Simulation summary

strontiofluorite (strontium fluoride), (311)-oriented surface, 10.4 Å thick film by r2SCAN → ionization potential (IP) 7.26 eV; vs expt.: SrF2 (Fm-3m): ionisation energy = 10.96 eV (printed as work function, counted from valence band top)
lautite (CuAsS) in Pnma, (100) surface, 5.6 Å film by r²SCAN+SOC → ionization potential (IP) 4.62 eV
Bi3SbSeTe5 in No. 6, 2D sheet, 2-layer by r²SCAN+D4 (remark: doubtful) → ionization potential (IP) 5.00 eV
Al2NP in No. 156, (11-20)-oriented surface, 6.9 Å thick film by r2SCAN → ionization potential (IP) 5.50 eV
Cd2HgS2Se in No. 156, (11-20)-oriented surface, 8.5 Å thick film by HSE06@PBE → ionization potential (IP) 6.39 eV
ordered Mg0.6Zn0.4O in No. 12, (100)-oriented surface, 17.1 Å thick film by PBE → ionization potential (IP) 3.80 eV
ordered Sn0.5Ge0.5O2 in No. 113, (100)-oriented surface, 6.9 Å thick film by RPBE → ionization potential (IP) 7.88 eV
Ba2SnPbO6 in No. 87, (100)-oriented surface, 11.8 Å thick film by SCAN → ionization potential (IP) 6.16 eV
lonsdaleite silicon, (0001)-oriented surface, H-passivated thin film, t = 15.9 Å by PBEsol → ionization potential (IP) 4.36 eV
InAlSbBi in No. 160, (11-20)-oriented surface, 6.9 Å thick film by PBE → ionization potential (IP) 4.53 eV
In2AlSb2As in No. 44, (100)-oriented surface, 8.8 Å thick film by PBE → ionization potential (IP) 4.64 eV
CuAlNCl in No. 156, (11-20)-oriented surface, 8.1 Å thick film by PBE+D3 → ionization potential (IP) 5.06 eV
CaF2 (calcium fluoride), (111)-cut slab, around 9 angstroms thick, outermost fluorine swapped out for chlorine by MS2 → ionization potential (IP) 8.88 eV
MoTe4Br, 2D sheet by LDA → ionization potential (IP) 5.22 eV
ordered InP0.2As0.8 in No. 160, (11-20)-oriented surface, 4.3 Å thick film by PBE → ionization potential (IP) 5.16 eV
zinc-blende GaAs in F-43m, (110) surface, 6.1 Å film by LDA → ionization potential (IP) 5.23 eV; vs expt.: ionisation energy = 5.5 eV (zinc blende, single crystal, (110) face, cleaved in UHV)
B1 lead telluride, (110)-oriented surface, 11.6 Å thick film by revPBE → ionization potential (IP) 4.50 eV; vs expt.: PbTe (Fm-3m): ionisation energy = 5 eV (sum of gap and electron affinity)
PtS (platinum(II) sulfide), (101)-cut slab, approximately 9 Å thick by SCAN → ionization potential (IP) 5.55 eV
SnPtSSe3 in No. 6, 2D sheet, 1L by rev-vdW-DF2 (remark: doubtful) → ionization potential (IP) 5.52 eV
Ruddlesden-Popper barium orthoplumbate, (001)-oriented surface, 6.6 Å thick film by LDA → ionization potential (IP) 3.55 eV
CdI2-type tin diselenide, 2D sheet, 2-layer by LDA → ionization potential (IP) 6.09 eV
SiO2 in Cc, (010) surface, 13.1 Å film by LAK → ionization potential (IP) 6.66 eV; vs expt.: SiO2 (amorphous): ionisation energy = 9.4 eV
Cd2ZnTe3 in No. 156, (11-20)-oriented surface, 4.6 Å thick film by AM05 → ionization potential (IP) 5.45 eV
ordered W0.5Mo0.5S2 in No. 8, 2D sheet, 1L by PBE+D3(BJ) → ionization potential (IP) 5.81 eV